First-principles data

formula  symmetry  case  functional  remark  result
Co3Ni2Si10  C2/m, No. 12  -1% axial strain in the [001] direction  LDA  -  electronic DOS in a window of about ±0.4 eV centered on the Fermi energy 0.212 states/eV per atom
HfCrC  Pnma, No. 62  keeping the HfMoC lattice  r2SCAN  -  electronic DOS in a window of about ±0.4 eV centered on the Fermi energy 0.667 states/eV per atom
MnCoPtPd  Pmm2  -1.5% uniaxial strain along [100]  PBE  -  electronic DOS in a window of about ±0.4 eV centered on the Fermi energy 1.034 states/eV per atom; largest local spin magnetic moment μ_spin 3.591 μ_B; strain energy E_s 2.524 meV/atom; uniaxial stress σ (positive in tension) -3.760 GPa
K3Re2OBr10  I4/mmm, No. 139  uniaxial ε_[001] = -3%, ε_⊥ = 0  PBE  doubtful: the average over energy may be far from the value at the Fermi level itself, and can even change the other way  electronic DOS in a window of about ±0.4 eV centered on the Fermi energy 0.337 states/eV per atom; electron spin polarization in an energy window around E_F -37.70 %
TiMo2AlCo8  P3m1, No. 156  -  rev-vdW-DF2  -  electronic DOS in a window of about ±0.4 eV centered on the Fermi energy 1.441 states/eV per atom; electron spin polarization in an energy window around E_F -4.06 %; largest local spin magnetic moment μ_spin 0.747 μ_B
Lu5Sn3  P63/mcm, No. 193  -  AM05  doubtful: the average over energy may be far from the value at the Fermi level itself, and can even change the other way  electronic DOS in a window of about ±0.4 eV centered on the Fermi energy 0.567 states/eV per atom
W3MoSi8  C2/m, No. 12  -  PBE  -  electronic DOS in a window of about ±0.4 eV centered on the Fermi energy 0.137 states/eV per atom
tantalum disulfide  Pa-3, No. 205  -  rev-vdW-DF2  -  electronic DOS in a window of about ±0.4 eV centered on the Fermi energy 0.820 states/eV per atom
Sn2SSe3  P-6m2  -  r2SCAN+D3(BJ)  -  electronic DOS in a window of about ±0.4 eV centered on the Fermi energy 0.308 states/eV per atom
WTa5Cr2N8  C2/m, No. 12  -  RPBE  -  electronic DOS in a window of about ±0.4 eV centered on the Fermi energy 0.419 states/eV per atom; electron spin polarization in an energy window around E_F -0.24 %; largest local spin magnetic moment μ_spin 0.819 μ_B
Na9Ga4  Cmcm, No. 63  -  rSCAN  -  electronic DOS in a window of about ±0.4 eV centered on the Fermi energy 0.381 states/eV per atom
Pb3C2Ge  P3m1, No. 156  -  r2SCAN+rVV10  -  electronic DOS in a window of about ±0.4 eV centered on the Fermi energy 0.340 states/eV per atom
ZrV4C3  P63/mmc, No. 194  at a pressure of 5 GPa  WC  -  electronic DOS in a window of about ±0.4 eV centered on the Fermi energy 0.702 states/eV per atom
NaLaVO4  I4mm, No. 107  FM state  PBE  doubtful  electronic DOS in a window of about ±0.4 eV centered on the Fermi energy 0.372 states/eV per atom; electron spin polarization in an energy window around E_F 77.61 %
Mg5CuO6  P2/m, No. 10  -  RPBE  -  electronic DOS in a window of about ±0.4 eV centered on the Fermi energy 0.201 states/eV per atom; electron spin polarization in an energy window around E_F -84.14 %; largest local spin magnetic moment μ_spin 0.578 μ_B
C14 Laves phase NbFe2  -  +2% (0001) biaxial strain  WC  -  electronic DOS in a window of about ±0.4 eV centered on the Fermi energy 1.412 states/eV per atom; electron spin polarization in an energy window around E_F -5.45 %; largest local spin magnetic moment μ_spin 1.394 μ_B